Simulation summary

| Crystal | System | Method | Remark | ETS − E_gas for permeation (TS: highest point of the easiest path through the glass, gas: free-gas reference state) [eV] | Migration barrier from the lowest-energy site to the highest saddle point on the most favorable path through the glass [eV] |
|---|---|---|---|---|---|
| normal-density SiO2 continuous random network generated by bond switching | one H2O molecule, at the bottleneck of one simulation cell, within a ring of 7 Si and 7 O, centered 2.33 Å from the nearest atom of the unperturbed glass, shortest contact H···O 1.80 Å | PBE0-D3(BJ) on r2SCAN+rVV10 geometries | not checked against measurements; the glass is a bond-switching model | 0.39 | 0.91 |